Simulation summary

Within HSE06, a neutral vacancy on the Na sublattice in sodium copper arsenide (Na2CuAs) in Cmcm (32-atom supercell, referenced to the pure elements) (remark: doubtful: it includes the strain energy of another functional's geometry) is found to have a defect formation energy of 1.94 eV.
A neutral Fe antisite on the Hf site in intermetallic HfFe2Al in P4/mmm (32-atom supercell, referenced to the pure elements) was studied in GGA-PBEsol (remark: doubtful: two programs disagree under PBEsol), where its defect formation energy equals 1.08 eV.
A neutral Nb antisite on the Sb site in niobium gallium antimonide (Nb5GaSb2) in C2/c (32-atom supercell, referenced to the pure elements) was studied in PET-MAD-S 1.6 (machine-learned potential), where its defect formation energy equals 1.35 eV.
A neutral vacancy on the Rh sublattice in intermetallic LaNiRhSn2 in P4/nmm (30-atom supercell, referenced to the pure elements) was studied in HSE06 (remark: doubtful: it includes the strain energy of another functional's geometry), where its defect formation energy equals 1.81 eV.
Within HSE06, a neutral Sc antisite on the Al site in intermetallic ScMnAl in Imma (36-atom supercell, referenced to the pure elements) (remark: doubtful: it includes the strain energy of another functional's geometry) is found to have a defect formation energy of -15.28 eV.
A neutral Ge antisite on the Ni site in NiIn2GeO6 in R3 (40-atom supercell, referenced to the pure elements) was studied in r2SCAN+rVV10, where its defect formation energy equals 1.81 eV.
Within rVV10, a neutral S-on-Sn antisite in Sn2Pt2SSe7 in P1 (36-atom cell, from the pure elements) is found to have a defect formation energy of 2.02 eV.
A neutral W antisite on the Al site (next to 6 Al and 6 V) in vanadium tungsten aluminum carbide (V3WAl2C2) in P3m1 (32-atom supercell, referenced to the pure elements) was studied in r²SCAN, where its defect formation energy equals 1.49 eV.
A neutral Au-on-Sn antisite in Pd9AuSn2 in P4/mmm (24-atom cell, from the pure elements) was studied in HSE06 (remark: doubtful: it includes the strain energy of another functional's geometry), where its defect formation energy equals 2.11 eV.
A neutral vacancy on the Ga sublattice (site 1 of 2) in In5Ga2PSb6 in Cm (42-atom supercell, referenced to the pure elements) was studied in r²SCAN, where its defect formation energy equals 2.66 eV.
A neutral vacancy on the Cr sublattice in intermetallic Nb2Cr in I4/mmm (Cr-rich environment, 27 atoms per supercell) was studied in r2SCAN+rVV10, where its defect formation energy equals 1.60 eV.
A neutral vacancy on the Bi sublattice (6-fold site) in intermetallic Ba3Sc2Bi4 in C2/m (27-atom supercell, referenced to the pure elements) was studied in r2SCAN+rVV10 (remark: doubtful: it includes the strain energy of another functional's geometry), where its defect formation energy equals 2.27 eV.
Within GGA-PBEsol, a neutral Co interstitial in CoPtF6 in P-31c (48-atom cell, from the pure elements) is found to have a defect formation energy of 1.26 eV.
A neutral vacancy on the Ru sublattice in hafnium ruthenium iron carbide (HfRu2FeC) in P4/mmm (30-atom supercell, referenced to the pure elements) was studied in vdW-DF-cx (remark: doubtful: it includes the strain energy of another functional's geometry), where its defect formation energy equals 1.61 eV.
A neutral vacancy on the Ti sublattice in intermetallic CaTi2Ga4 in I4/mmm (28-atom supercell, referenced to the pure elements) was studied in r²SCAN, where its defect formation energy equals 1.76 eV.
Within HSE06, a neutral Ta antisite on the Te site (site 3 of 4) in Ta2WSe2Te4 in P3m1 (36-atom supercell, referenced to the pure elements) (remark: doubtful: it includes the strain energy of another functional's geometry) is found to have a defect formation energy of 2.54 eV.